GGA-PBEsol run on Sc2SiAl (space group Pmma) (remark: without LO-TO splitting) finished: highest-frequency Γ mode without LO–TO splitting = 342 cm⁻¹
PET-OMat-S (machine-learned potential) run on CdRhF6 (space group R-3) (remark: without LO-TO splitting) finished: highest-frequency Γ mode without LO–TO splitting = 568 cm⁻¹
PET-MAD-S 1.6 (machine-learned potential) run on intermetallic Mg3AuZn2 (space group P4/mmm) (remark: without LO-TO splitting) finished: highest-frequency Γ mode without LO–TO splitting = 276 cm⁻¹
PET-OMAD-S (machine-learned potential) run on mercury gallium sulfide (HgGaS2) (space group I4/mcm) (remark: without LO-TO splitting) finished: highest-frequency Γ mode without LO–TO splitting = 347 cm⁻¹